Simulation summary

Within HSE06 on r2SCAN geometries, a primary N recoil in BN (boron nitride) (hexagonal BN structure, bonded to 3 B, 192-atom cell at 0 K, at r2SCAN+rVV10's lattice, kicked along [1 -0.27 -0.73 -0.74], 64° from pointing at a bonded neighbour, on a line that passes 0.7 Å from the B atom 4.0 Å ahead, one trajectory after a recoil of 29.7 eV) (remark: not checked against measurements) is found to have an energy stored in the relaxed damage of 9.42 eV.